Simulation summary

HSE06 run on trigonal MgCd3Zn2S6 [P31m, #157], (10-10)-oriented surface, 6.0 Å thick finished: conduction band minimum below the vacuum level = 3.4 eV
GGA-PBEsol run on monoclinic Y4N2Te3 [C2/m, #12], (010)-oriented surface, 4.0 Å thick finished: conduction band minimum below the vacuum level = 3.4 eV
HSE06 run on rhombohedral ordered Sn0.2Ge0.8Se0.4Te0.6 [R3m, #160], (11-20)-oriented surface, 4.1 Å thick finished: conduction band minimum below the vacuum level = 3.8 eV
HISS run on rhombohedral ordered Mg0.2Cd0.8S0.6Se0.4 [R3m, #160], (11-20)-oriented surface, 6.3 Å thick finished: conduction band minimum below the vacuum level = 3.6 eV
LDA run on ilmenite-type CaSnO3, (10-11)-oriented surface, 4.5 Å thick finished: conduction band minimum below the vacuum level = 2.5 eV
HSEsol run on monoclinic ordered Mg0.5Cd0.25Zn0.25S [Cm, #8], (010)-oriented surface, 9.9 Å thick finished: conduction band minimum below the vacuum level = 3.3 eV
rVV10 run on triclinic MgBi2F12 [P-1, #2], 2D sheet, 2 ML finished: conduction band minimum below the vacuum level = 8.4 eV
HSE06 run on monoclinic BaTiO3 [P21/m, #11], (001)-oriented surface, 6.3 Å thick finished: conduction band minimum below the vacuum level = 1.0 eV [measured: BaTiO3 (phase not stated): electron affinity 3.82 eV (conduction band minimum relative to vacuum)]
HSE06 run on CaBiO2Cl [P21/m], (001) surface, 14.9 Å film finished: conduction band minimum below the vacuum level = 0.8 eV
r²SCAN run on CsIBr2 [R-3m], (10-10) surface, 3.7 Å film (remark: doubtful: a label or description may not fit the structure that was computed) finished: conduction band minimum below the vacuum level = 3.9 eV
HSE06+D3 run on monoclinic InAlS3 [C2/m, #12], 2D sheet, 1-layer finished: conduction band minimum below the vacuum level = 4.8 eV
r²SCAN run on tetragonal Zr2TiO6 [P42/mnm, #136], (101)-oriented surface, 8.5 Å thick finished: conduction band minimum below the vacuum level = 3.9 eV
GGA-PBEsol run on monoclinic ordered Al0.8Ga0.2P0.6As0.4 [Cm, #8], (010)-oriented surface, 5.9 Å thick finished: conduction band minimum below the vacuum level = 5.2 eV
vdW-DF3-opt2 run on Sc5AlN6 [Cmmm], (010) surface, 19.8 Å film finished: conduction band minimum below the vacuum level = 3.5 eV
HSE12s run on orthorhombic ordered K0.5Li0.5CuBr2 [I222, #23], (001)-oriented surface, 8.3 Å thick finished: conduction band minimum below the vacuum level = 2.6 eV
HSE06+D3 run on rhombohedral CBiO3 [R-3m, #166], 2D sheet, 2 ML finished: conduction band minimum below the vacuum level = 2.7 eV
r²SCAN+rVV10 run on rhombohedral MgLu2TiO6 [R-3, #148], (11-20)-oriented surface, 10.9 Å thick finished: conduction band minimum below the vacuum level = 2.7 eV
r²SCAN+D3(BJ) run on LaPtI [P-3m1], sheet, 2 layers finished: conduction band minimum below the vacuum level = 4.0 eV
GGA-PBEsol run on orthorhombic SrSiO3 [Pna21, #33], (010)-oriented surface, 22.5 Å thick finished: conduction band minimum below the vacuum level = 1.6 eV
HSE06 run on α-RuP4, (010)-oriented surface, 7.0 Å thick finished: conduction band minimum below the vacuum level = 4.8 eV
HSE06 run on monoclinic ordered Cd0.8Zn0.2Te [Cm, #8], (010)-oriented surface, 9.0 Å thick finished: conduction band minimum below the vacuum level = 3.5 eV
r²SCAN+rVV10 run on NaNiO2 [Pmmn], (010) surface, 9.0 Å film finished: conduction band minimum below the vacuum level = 3.9 eV
HISS run on monoclinic HfSSe [C2/m, #12], 2D sheet, 5 ML finished: conduction band minimum below the vacuum level = 5.0 eV
HSE06+D3 run on trigonal AlGeTe3 [P-31m, #162], 2D sheet, 1-layer finished: conduction band minimum below the vacuum level = 3.7 eV